SrAuAg2 (R3m), (11-20) surface, 7.0 Å film / DFT-HSE06 / computed E$_{gap}$: 0.00 eV
hexagonal HfCuZn (No. 187), (11$\bar{2}$0)-oriented surface, 12.8 Å thick layer / DFT-HSE06 / computed E$_{gap}$: 0.00 eV
monoclinic PtV$_2$S$_6$ (No. 12) / MGGAC / computed E$_{gap}$: 0.00 eV
tetragonal Rh$_4$CoGa$_5$ (No. 123) / DFT-HSE06 / computed E$_{gap}$: 0.00 eV
monoclinic ordered CuTe$_{0.5}$Se$_{1.5}$ (No. 9) / DFT-PBEsol / computed E$_{gap}$: 0.26 eV
monoclinic Hf$_8$NbC$_6$ (No. 12) / DFT-r2SCAN / computed E$_{gap}$: 0.00 eV
monoclinic SrMg$_3$C$_8$ (No. 8) / DFT-HSE06 / computed E$_{gap}$: 3.56 eV
magnesium bismuthide, (0001)-oriented film, ≈14 Å thick, Bi → Sb substitution at the outermost Bi sites / HSE12s / computed E$_{gap}$: 0.66 eV
trigonal Zr$_3$SSe$_5$ (No. 157), free-standing 2D crystal, layer number N = 1 / HSE06+D3 / computed E$_{gap}$: 1.32 eV
Sc2N, (001) film, about 7 Å thick, with Ga for the outermost Sc / DFT-HSE06 / computed E$_{gap}$: 0.00 eV
trigonal RaSb$_2$O$_6$ (No. 162) / rMS-RPBEl / computed E$_{gap}$: 3.44 eV
rhombohedral Au$_2$AgZn (No. 166), (11$\bar{2}$0)-oriented surface, 5.8 Å thick layer / DFT-HSE06 / computed E$_{gap}$: 0.00 eV